At the binary-encounter-Bethe (BEB) theory on G0W0 levels//ωB97X-D3(BJ) level, gaseous ZnEt2(thf) (name: diethyl(tetrahydrofuran)zinc) (remark: not checked against measurements) shows an electron-impact ionisation rate coefficient for Maxwellian electrons at kT = 2 eV of 7.7e-16 m³/s, an electron-impact ionisation rate coefficient for Maxwellian electrons at kT = 3 eV of 5.8e-15 m³/s, an electron-impact ionisation rate coefficient for Maxwellian electrons at kT = 5 eV of 3.6e-14 m³/s and an electron-impact ionisation rate coefficient for Maxwellian electrons at kT = 10 eV of 1.9e-13 m³/s.

According to binary-encounter-Bethe (BEB) theory on G0W0 levels//ωB97X-D3(BJ), gaseous TiCl2(NEtMe) (name: dichloro(ethylmethylamido)titanium) (remark: not checked against measurements) has an electron-impact ionisation rate coefficient for Maxwellian electrons at kT = 2 eV of 5.2e-16 m³/s, an electron-impact ionisation rate coefficient for Maxwellian electrons at kT = 3 eV of 4.4e-15 m³/s, an electron-impact ionisation rate coefficient for Maxwellian electrons at kT = 5 eV of 2.9e-14 m³/s and an electron-impact ionisation rate coefficient for Maxwellian electrons at kT = 10 eV of 1.5e-13 m³/s.

According to binary-encounter-Bethe (BEB) theory on G0W0 levels//ωB97X-D3(BJ), gaseous Zn(SiMe3)2 (name: bis(trimethylsilyl)zinc) (remark: not checked against measurements) has an electron-impact ionisation rate coefficient for Maxwellian electrons at kT = 2 eV of 1.3e-15 m³/s, an electron-impact ionisation rate coefficient for Maxwellian electrons at kT = 3 eV of 8.6e-15 m³/s, an electron-impact ionisation rate coefficient for Maxwellian electrons at kT = 5 eV of 4.9e-14 m³/s and an electron-impact ionisation rate coefficient for Maxwellian electrons at kT = 10 eV of 2.3e-13 m³/s.

At the binary-encounter-Bethe (BEB) theory on G0W0 levels//ωB97X-D3(BJ) level, gaseous SrI (name: strontium monoiodide) (remark: not checked against measurements) shows an electron-impact ionisation rate coefficient for Maxwellian electrons at kT = 2 eV of 3.7e-15 m³/s, an electron-impact ionisation rate coefficient for Maxwellian electrons at kT = 3 eV of 1.5e-14 m³/s, an electron-impact ionisation rate coefficient for Maxwellian electrons at kT = 5 eV of 5.1e-14 m³/s and an electron-impact ionisation rate coefficient for Maxwellian electrons at kT = 10 eV of 1.5e-13 m³/s.